Computed values

TiAl3 [I4/mmm], freestanding (001) thin film (t = 3.21 nm), D022 structure, 15 atomic layers, both faces Al-terminated, 300 K, current along [010], by projection on atomic spheres | r2SCAN | G_surf/G_total (ballistic, surface states having over 75% of their weight within 5 Å of the surface) 5 %